Computed values

Calculations on gaseous MoClF4 with ωB97M-V//ωB97X-D3(BJ) yield a ground-state spin degeneracy 2S+1 of 2.
Calculations on gaseous AlF2⁻ (anion of: aluminium difluoride) with ωB97M-V//ωB97X-D3(BJ) yield a spin degeneracy of the electronic ground state of 1.
Calculations on gaseous ZrCp2Me⁻ (anion of: bis(cyclopentadienyl)(methyl)zirconium) with ωB97M-V//ωB97X-D3(BJ) (remark: a ground state's spin is unsure) yield a spin degeneracy of the electronic ground state of 1.
Calculations on gaseous GeF⁻ (anion of: fluorogermylidyne radical) with ωB97M-V//ωB97X-D3(BJ) yield a spin degeneracy of the electronic ground state of 3.
With ωB97M-V//ωB97X-D3(BJ), we obtain for gaseous Cu a ground-state spin degeneracy 2S+1 of 2.
Calculations on gaseous GeH2I⁺ (cation of: iodogermyl radical) with ωB97M-V//ωB97X-D3(BJ) yield a spin degeneracy of the electronic ground state of 1.
Calculations on gaseous FeCl2(CO)4⁺ (cation of: tetracarbonyldichloroiron) with ωB97M-V//ωB97X-D3(BJ) yield a spin degeneracy of the electronic ground state of 2.
With ωB97M-V//ωB97X-D3(BJ), we obtain for gaseous SeCl⁺ (cation of: selenium monochloride) a spin degeneracy of the electronic ground state of 3.
Calculations on gaseous GaBr2⁻ (anion of: gallium dibromide) with ωB97M-V//ωB97X-D3(BJ) yield a spin degeneracy of the electronic ground state of 1.
With ωB97M-V//ωB97X-D3(BJ), we obtain for gaseous RhF2Cl (name: chlorodifluororhodium) a spin degeneracy of the electronic ground state of 3.
With ωB97M-V//ωB97X-D3(BJ), we obtain for gaseous HfEtCl2⁻ (anion of: dichloro(ethyl)hafnium) a spin degeneracy of the electronic ground state of 1.
Calculations on gaseous In(tBu)2⁻ (anion of: bis(tert-butyl)indium) with ωB97M-V//ωB97X-D3(BJ) yield a spin degeneracy of the electronic ground state of 1.
Calculations on gaseous Ir(PMe3) (name: (trimethylphosphine)iridium) with ωB97M-V//ωB97X-D3(BJ) yield a spin degeneracy of the electronic ground state of 2.
With ωB97M-V//ωB97X-D3(BJ), we obtain for gaseous IrCl2Br⁻ (anion of: bromodichloroiridium) (remark: a ground state's spin is unsure) a spin degeneracy of the electronic ground state of 2.
Calculations on gaseous NbI4⁻ (anion of: niobium tetraiodide) with ωB97M-V//ωB97X-D3(BJ) yield a spin degeneracy of the electronic ground state of 3.
Calculations on gaseous MoBr2(CO)2 (name: dibromodicarbonylmolybdenum) with ωB97M-V//ωB97X-D3(BJ) yield a spin degeneracy of the electronic ground state of 3.